First-principles data

| crystal | symmetry | experiment | theory | density [g/cm³] | energy above competing phases [meV/atom] |
|---|---|---|---|---|---|
| GaS | C2/m, #12 | GaS (P63/mmc): density = 3.86 g/cm³ (298 K) | r²SCAN+D4 | 3.87 | 35 |